Simulation summary

According to HSE06 (partly with r2SCAN force constants) + T-matrix and Boltzmann transport, the H_C defect in beta-SiC (1×10²⁰ cm⁻³ defects in the +1 charge state, H displaced on relaxation into an interstitial–vacancy-like pair, without phonon–carrier scattering) (remark: the same calculation in r2SCAN missed its lab check on dopants that give free carriers; from a small supercell, whose images affect the defect strongly) has a mean phonon-defect scattering rate from the mass change alone (2 THz) of 0.0096 ns⁻¹, a mean phonon-defect scattering rate from the mass change alone (3 THz) of 0.049 ns⁻¹, a mean phonon-defect scattering rate from the mass change alone (4 THz) of 0.15 ns⁻¹, a mean phonon-defect scattering rate from the mass change alone (6 THz) of 0.78 ns⁻¹, a mean phonon-defect scattering rate from the mass change alone (8 THz) of 2.9 ns⁻¹ and a mean phonon-defect scattering rate from the mass change alone (12 THz) of 6.4 ns⁻¹.